Simulation summary

Formula & Symmetry & Case & Method & Remark & Result \\
\hline
YSbO3 & R3m & - & HSE & - & cell volume per atom 17.8 Å3/atom \\
Mg2Ga2S2Se3 & P-3m1 & free-standing 2D crystal, 2-layer & HISS & - & computed bandgap 2.12 eV \\
scheelite-type SrMoO4 & I41/a & Ta substituting for Mo, 1 of 4 replaced & MS-PBEl & - & net spin magnetic moment per cell 1 μB \\
PdIn & Pm-3m & Sn substituting for Pd, 1 of 16 replaced & HSE & - & electronic DOS in a window of about ±0.4 eV centered on the Fermi energy 0.265 states/eV per atom \\
NbPt6Ni2 & C2/m & (001) face, thickness t = 11.5 Å & WC & doubtful: it includes the strain energy of another functional's geometry & γ_surf 2.42 J/m^2 \\
MnCoPtGa & F-43m & (110) face, thickness t = 8.4 Å & rev-vdW-DF2 & doubtful: it includes the strain energy of another functional's geometry & γ_surf 1.90 J/m^2 \\
hexagonal Mg3BN3 & - & Ge substituting for B, 25% Ge doping & r2SCAN0 & doubtful & computed largest gap near EF 1.101 eV; computed energy gap between occupied and unoccupied states 1.101 eV \\
Sr8Ag & I4/mmm & (001) face, thickness t = 8.8 Å & HISS & doubtful: it includes the strain energy of another functional's geometry & γ_surf 0.30 J/m^2 \\
LiLa2FeO6 & R-3 & vanadium substituting for Li, 1 of 4 replaced & PBEsol+DMFT & not the ground state & max. long-lived d moment (PM state) 3.723 μB; largest instantaneous d-electron local moment 3.857 μB \\
IrNi4 & I4/m & (101) face, thickness t = 9.0 Å & DFT-LDA & doubtful: the smearing may have much effect on the result & magnetic moment per atom 0.22 μB/atom \\
In4AlN3P2 & R3m & - & r²SCAN & - & lattice parameter a 3.676 Å; c-axis lattice parameter 46.36 Å; theoretical density 5.419 g cm⁻³; average nearest-neighbor distance 2.192 Å; min. internuclear distance 1.853 Å \\
YPd2Zn4 & P42/mnm & (100) face, thickness t = 7.3 Å & optB88-vdW & doubtful & electronic DOS in a window of about ±0.2 eV centered on the Fermi energy 0.603 states/eV per atom \\
PdAg3 & P63/mmc & Zn substituting for Ag, 1 of 18 replaced & HSE & - & electronic DOS in a window of about ±0.4 eV centered on the Fermi energy 0.204 states/eV per atom \\
KH3O2 & P21/c & - & HSE & - & lattice parameter a 5.907 Å; cell length b 5.806 Å; c-axis lattice parameter 7.865 Å \\
SrMg2SnSi & I4mm & (100) face, thickness t = 9.2 Å & GGA-PBEsol & - & computed bandgap 0.00 eV \\
MgZn5O6 & C2/m & (100) surface, 6.4 Å film & EV93 & - & valence band maximum below the vacuum level 4.30 eV \\
FeRhCu2 & I-4m2 & - & PBEsol+DMFT & - & max. long-lived d moment (PM state) 2.601 μB; largest instantaneous d-electron local moment 2.801 μB \\
ScAsO3 & R3m & Sn substituting for As, 1 in 7 & WC & - & net spin magnetic moment per cell 1 μB; largest atomic spin magnetic moment 0.103 μB \\
MgAl2Se4 & I-4 & neutral Mg vacancy defect, 35 atoms per supercell, pure elements as reference & r2SCAN+rVV10 & doubtful: it includes the strain energy of another functional's geometry & formation energy 5.23 eV \\
Ga3Al3P4As2 & Cm & Zn substituting for Ga (site 3 of 3), 1 of 9 replaced & r2SCAN+D3(BJ)-ATM & - & computed largest gap near EF 1.567 eV; computed energy gap between occupied and unoccupied states 0.000 eV \\
CrGaAl2 & I4/mmm & W substituting for Cr, 1 of 8 replaced & HSE & - & substitution energy 0.20 eV \\
Sr2UCu2S5 & C2/m & neutral Cu vacancy, 30-atom cell & HSE & doubtful & computed largest gap near EF 0.395 eV \\
damiaoite (PtIn2) & - & - & optB88-vdW & - & electronic DOS in a window of about ±0.4 eV centered on the Fermi energy 0.427 states/eV per atom \\
ordered Sr0.5Ca0.5Ga & Amm2 & (010) face, thickness t = 6.2 Å & GGA-PBEsol & - & computed bandgap 0.00 eV \\